COS (R3m): calculated and measured properties

### Lattice constant a
| source | value | notes |
|---|---|---|
| expt. | 6.21 Å | F0_2, below 135 K |
| HSE06+D3 | 6.356 Å | calculated |

### Lattice constant c
| source | value | notes |
|---|---|---|
| expt. | 5.87 Å | F0_2, below 135 K |
| HSE06+D3 | 5.883 Å | calculated |
| r²SCAN+D3(BJ) | 5.846 Å | calculated |